Simulation summary

ordered NbMoSe2.5Te1.5 (space group Pm) | r²SCAN+D3(BJ) | heat of formation: -0.68 eV per atom